Simulation summary

PBE+D3(BJ) run on CdSiN2 (P-6m2) finished: formation energy from the elements = 0.98 eV atom⁻¹
PBE run on Cu7InO4 (C2/m, no. 12) finished: mh* (harmonic average over directions) = 1.324 mₑ